DFT results

rhombohedral thallium scandium fluoride TlScF6 (space group R-3), external pressure of 5 GPa | HSE | cell length a 5.018 Å | unit-cell parameter c 14.83 Å | mass density 5.598 g/cc | average nearest-neighbor distance 2.019 Å | shortest Sc–X distance (X in the first shell) 2.002 Å | longest Sc–neighbour distance in the first coordination sphere 2.002 Å